Simulation summary

compound & case & method & remark & result \\
\hline
transformation of surface-bound Mo(NH3)Br3 into surface-bound Mo(HBr)(NH2)Br2 on the Mo/N-terminated (001) facet of β-phase Mo2N & - & optB88-vdW//rev-vdW-DF2 & this method puts whole depositions too far uphill & energy of reaction with all species adsorbed separately 1.27 eV \\
underdense amorphous InGaZnO4 of density 5.24 g/cm³ & O atom (bonded to 1 Ga and 3 Zn at 1.83 to 2.15 Å), defect-free, quenched sample 4 & LAK on r²SCAN geometries & such values missed their lab check; a learned potential made the glass & nuclear quadrupole coupling constant C_Q of ¹⁷O 2.95 MHz \\